Simulation summary

gaseous BMe2(dmp), name: (3-dimethylaminopropyl)dimethylborane
functional: binary-encounter-Bethe (BEB) theory on Hartree-Fock orbitals with an ωB97M-V threshold
remark: not checked against measurements
kiz (Maxwellian, Te = 2 eV): 4.5e-16 m³/s
kiz (Maxwellian, Te = 3 eV): 3.9e-15 m³/s
kiz (Maxwellian, Te = 5 eV): 2.7e-14 m³/s
kiz (Maxwellian, Te = 10 eV): 1.5e-13 m³/s

gaseous Nb(NMe2)4, name: tetrakis(dimethylamido)niobium
functional: binary-encounter-Bethe (BEB) theory on G0W0 levels//ωB97X-D3(BJ)
remark: not checked against measurements
kiz (Maxwellian, Te = 2 eV): 2.7e-15 m³/s
kiz (Maxwellian, Te = 3 eV): 1.4e-14 m³/s
kiz (Maxwellian, Te = 5 eV): 7.2e-14 m³/s
kiz (Maxwellian, Te = 10 eV): 3.2e-13 m³/s

gaseous W(CO)4(NCMe), name: (acetonitrile)tetracarbonyltungsten
functional: binary-encounter-Bethe (BEB) theory on G0W0 levels//ωB97X-D3(BJ)
remark: not checked against measurements
kiz (Maxwellian, Te = 2 eV): 1.1e-15 m³/s
kiz (Maxwellian, Te = 3 eV): 6.3e-15 m³/s
kiz (Maxwellian, Te = 5 eV): 3.4e-14 m³/s
kiz (Maxwellian, Te = 10 eV): 1.7e-13 m³/s

gaseous Fe(dmbd)(CO)3, name: tricarbonyl(2,3-dimethylbutadiene)iron
functional: binary-encounter-Bethe (BEB) theory on G0W0 levels//ωB97X-D3(BJ)
remark: not checked against measurements
kiz (Maxwellian, Te = 2 eV): 8.2e-16 m³/s
kiz (Maxwellian, Te = 3 eV): 5.6e-15 m³/s
kiz (Maxwellian, Te = 5 eV): 3.5e-14 m³/s
kiz (Maxwellian, Te = 10 eV): 1.8e-13 m³/s

gaseous ZrCl3(OPh), name: trichloro(phenoxo)zirconium
functional: binary-encounter-Bethe (BEB) theory on G0W0 levels//ωB97X-D3(BJ)
remark: not checked against measurements
kiz (Maxwellian, Te = 2 eV): 6.8e-16 m³/s
kiz (Maxwellian, Te = 3 eV): 5.7e-15 m³/s
kiz (Maxwellian, Te = 5 eV): 3.9e-14 m³/s
kiz (Maxwellian, Te = 10 eV): 2e-13 m³/s

gaseous AsH2(SiH3), name: (silyl)arsine
functional: binary-encounter-Bethe (BEB) theory on G0W0 levels//ωB97X-D3(BJ)
remark: not checked against measurements
kiz (Maxwellian, Te = 2 eV): 3.3e-16 m³/s
kiz (Maxwellian, Te = 3 eV): 2.7e-15 m³/s
kiz (Maxwellian, Te = 5 eV): 1.7e-14 m³/s
kiz (Maxwellian, Te = 10 eV): 8.1e-14 m³/s

gaseous GeH3(hmds), name: (bis(trimethylsilyl)amino)germane
functional: binary-encounter-Bethe (BEB) theory on Hartree-Fock orbitals with an ωB97M-V threshold
remark: not checked against measurements
kiz (Maxwellian, Te = 2 eV): 5.8e-16 m³/s
kiz (Maxwellian, Te = 3 eV): 5e-15 m³/s
kiz (Maxwellian, Te = 5 eV): 3.6e-14 m³/s
kiz (Maxwellian, Te = 10 eV): 2e-13 m³/s

gaseous Mn(EtCp)2, name: bis(ethylcyclopentadienyl)manganese
functional: binary-encounter-Bethe (BEB) theory on Hartree-Fock orbitals with an ωB97M-V threshold
remark: not checked against measurements; its ionization threshold is unsure; a ground state's spin is unsure
kiz (Maxwellian, Te = 2 eV): 1.6e-15 m³/s
kiz (Maxwellian, Te = 3 eV): 9.4e-15 m³/s

gaseous Al(nBu)Cl2, name: butyldichloroaluminium
functional: binary-encounter-Bethe (BEB) theory on G0W0 levels//ωB97X-D3(BJ)
remark: not checked against measurements
kiz (Maxwellian, Te = 2 eV): 3.6e-16 m³/s
kiz (Maxwellian, Te = 3 eV): 3.6e-15 m³/s
kiz (Maxwellian, Te = 5 eV): 2.6e-14 m³/s
kiz (Maxwellian, Te = 10 eV): 1.5e-13 m³/s

gaseous Nb(SiMe3)Cl4, name: tetrachloro(trimethylsilyl)niobium
functional: binary-encounter-Bethe (BEB) theory on Hartree-Fock orbitals with an ωB97M-V threshold
remark: not checked against measurements
kiz (Maxwellian, Te = 2 eV): 5.1e-16 m³/s
kiz (Maxwellian, Te = 3 eV): 4.5e-15 m³/s
kiz (Maxwellian, Te = 5 eV): 3.3e-14 m³/s
kiz (Maxwellian, Te = 10 eV): 1.8e-13 m³/s

gaseous TiFCl, name: chlorofluorotitanium
functional: binary-encounter-Bethe (BEB) theory on G0W0 levels//ωB97X-D3(BJ)
remark: not checked against measurements
kiz (Maxwellian, Te = 2 eV): 2.8e-16 m³/s
kiz (Maxwellian, Te = 3 eV): 2e-15 m³/s
kiz (Maxwellian, Te = 5 eV): 1.2e-14 m³/s
kiz (Maxwellian, Te = 10 eV): 6.1e-14 m³/s

gaseous Hf(NH2)(NMe2)2, name: amidobis(dimethylamido)hafnium
functional: binary-encounter-Bethe (BEB) theory on G0W0 levels//ωB97X-D3(BJ)
remark: not checked against measurements
kiz (Maxwellian, Te = 2 eV): 2.6e-15 m³/s
kiz (Maxwellian, Te = 3 eV): 1.2e-14 m³/s
kiz (Maxwellian, Te = 5 eV): 5.2e-14 m³/s
kiz (Maxwellian, Te = 10 eV): 2.1e-13 m³/s